Compound, Space group, System, Theory, Result
MnPtAsO6, "C2/c, No. 15", T = 600 K, r2SCAN+U, lattice thermal conductivity 5.9 W/(m K); isotopically pure lattice thermal conductivity 5.9 W/(m K); lattice contribution to the thermal conductivity with 100 nm grains 4.5 W/(m K); thermal diffusivity of the lattice 1.6 mm²/s; volumetric heat capacity at constant volume 3.66 MJ/(m³ K); anharmonic phonon line width in % of frequency (heat-capacity-weighted average) 2.2
Ca3Ni7B2, "R-3m, No. 166", electrons as charge carriers, HSE06 with spin–orbit coupling, thermoelectric power at 900 K and a carrier density of 1e+18 cm⁻³ -23 uV/K; thermoelectric power at 900 K and a carrier density of 1e+19 cm⁻³ -23 uV/K; thermoelectric power at 900 K and a carrier density of 1e+20 cm⁻³ -25 uV/K; thermoelectric power at 900 K and a carrier density of 1e+21 cm⁻³ -33 uV/K
hauerite (manganese disulfide), "Pa-3, No. 205", T = 600 K, r2SCAN, lattice thermal conductivity 2.3 W/(m K); isotopically pure lattice thermal conductivity 2.3 W/(m K); lattice contribution to the thermal conductivity with 100 nm grains 1.9 W/(m K); thermal diffusivity of the lattice 1.1 mm²/s; volumetric heat capacity at constant volume 2.18 MJ/(m³ K); anharmonic phonon line width in % of frequency (heat-capacity-weighted average) 5.6
CaLu2O4, "Pnma, No. 62", -, r2SCAN, Ca root mean square displacement (1D RMSD) at 0 K 0.049 Å; Lu root mean square displacement (1D RMSD) at 0 K 0.029 Å; O root mean square displacement (1D RMSD) at 0 K 0.056 Å